According to DFT-PBEsol, a neutral O vacancy in CaPdSeO6 (P312) (27-atom cell, from the pure elements) has an E_f of 2.38 eV. At the r2SCAN-L level, TiTa2NbC4 (P4/mmm) shows an electronic density of states near the Fermi level (within about 0.4 eV) of 0.327 states/eV per atom. At the MGGAC level, a 2D sheet of astatine (At) (Cmce, orthorhombic) (number of layers: 3) shows an electron affinity of 4.64 eV. At the DFT-PBEsol level, a Ni_{Co}[0] center (site 1 of 2) in CuNi4Co3 (P2/m, monoclinic) (32-atom cell, μi = μi(pure element)) shows an E_f of -0.12 eV. According to DFT-HSE06, Zn substituting for Al (next to 6 Al and 8 Ni) in PtNi2CuAl4 (P4mm) (1 in 16) (remark: doubtful: it includes the strain energy of another functional's geometry) has an energy of substitution of 0.83 eV. At the r2SCAN+SOC level, the (100) surface of Ba2Sr6Ca (C2/m) (18.7 Å film) (remark: doubtful: it includes the strain energy of another functional's geometry) shows a surface energy of 0.43 J m-2. At the DFT-PBEsol level, a Nb_{Ta} center in CrB-type tantalum monoboride (x_Nb = 7.14%) shows an electronic density of states near the Fermi level (within about 0.4 eV) of 0.211 states/eV per atom. At the MACE-MPA-0 (machine-learned potential) level, a S_{Se} center (site 1 of 3) in wurtzite-stannite Cu2MgSiSe4 (1 out of 16) shows an energy of substitution of -0.27 eV. According to HSE06+D3(BJ), a Bi_{Hf} center (site 4 of 4) in ordered HfS1.5Se0.5 (P3m1, trigonal) (1 out of 12) has a calculated max. energy gap near EF of 1.073 eV and a calculated energy separation between the highest filled and lowest empty states of 0.000 eV. According to DFT-r2SCAN, a V_{Tb}[0] center in TbNaS2 (R-3m, rhombohedral) (supercell size: 28 atoms) (remark: doubtful) has a total spin moment ms of the cell of 36.77 Bohr magnetons and a maximum spin magnetic moment on a single atom of 5.982 Bohr magnetons. According to PBEsol+D3(BJ), ZnBa2NAs (P2_1/m, monoclinic) (remark: doubtful) has a CBM effective mass of 0.31 m_e. According to OFR2, Rh2RuZr3 (P4/mmm, tetragonal) has an electronic density of states near the Fermi level (within about 0.4 eV) of 0.802 states/eV per atom. At the r2SCAN+D4 level, HgIn4Se3 (Pmn2_1, orthorhombic) shows an electronic density of states near the Fermi level (within about 0.4 eV) of 0.070 states/eV per atom. At the DFT-r2SCAN level, the (10-10) surface plane of Bi2GaZr3Hf3 (P-62m, hexagonal) (t_film = 19.7 Å) shows a surface energy of 1.49 J m-2. At the DFT-PBEsol level, the (110) surface plane of GaZr2Y (Cmcm, orthorhombic) (t_film = 4.2 Å) shows a surface energy of 1.65 J m-2. According to WC, the (100) surface plane of Al2GaV5 (I4/mmm, tetragonal) (t_film = 9.1 Å) (remark: doubtful: it includes the strain energy of another functional's geometry) has a surface energy of 2.10 J m-2. At the HISS level, the (001) surface plane of Ti3Sc (Pmmn, orthorhombic) (t_film = 10.4 Å) (remark: doubtful: it includes the strain energy of another functional's geometry) shows a surface energy of 1.82 J m-2. According to BEEF-vdW, the (010) surface plane of Cd2P3I (C2/c, monoclinic) (t_film = 4.6 Å) (remark: doubtful: it includes the strain energy of another functional's geometry) has a surface energy of 0.68 J m-2. According to r2SCAN+SOC, a Hg_{Ag} center (site 4 of 6) in In2Ag3Au (P3m1, trigonal) (1 out of 24) has an electronic density of states near the Fermi level (within about 0.4 eV) of 0.319 states/eV per atom. At the DFT-r2SCAN level, the (110) surface plane of Fe4MnV5 (P4/mmm, tetragonal) (t_film = 4.0 Å) (remark: doubtful) shows a magnetic moment of 0.07 μB per atom. According to DD-r2SCANH, a V_{S}[0] center (site 1 of 5) in Sn3ZrS5Se3 (P3m1, trigonal) (supercell size: 36 atoms) has a calculated max. energy gap near EF of 1.376 eV and a calculated energy separation between the highest filled and lowest empty states of 1.376 eV. At the DFT-r2SCAN level, a Ca_{Pt}[0] center (4-fold site) in Ga4CuPt3Ca2 (P-4m2, tetragonal) (30-atom cell, μi = μi(pure element)) shows an E_f of 2.60 eV. At the WC level, the (100) surface plane of InPdZr6 (I4/mmm, tetragonal) (t_film = 6.6 Å) shows a calculated Eg of 0.00 eV. At the DFT-r2SCAN level, Ni3Pt2Co2 (R3m, rhombohedral) shows an electronic density of states near the Fermi level (within about 0.2 eV) of 0.994 states/eV per atom, a spin polarization near the Fermi level of -70.33 % and a maximum spin magnetic moment on a single atom of 2.083 Bohr magnetons.